{"compound": "Sc₂TiCo₂", "space_group": "I4/mmm", "method": "PBEsol", "remark": "the magnetic order is undecided", "largest atomic moment [μB]": 0.46, "magnetisation [T]": 0.00, "size of the spin polarisation at Fermi level [%]": 0.0, "lead of parallel spins over the best other order [meV per magnetic atom]": -3}